crystal  case  theory  remark  isotropic ²⁵Mg hyperfine coupling a [MHz]  axial ²⁵Mg hyperfine coupling b (A∥ = a + 2b) [MHz]
MgO  Au_Mg center, charge 0, spin 1/2, about D4h symmetry, nucleus: Mg with 6 O at 1.93 to 2.13 Å, 4.3 Å from the atom with the most spin, mean of 2 alike  HSE06  the isotropic part lacks core polarization  0.59  0.00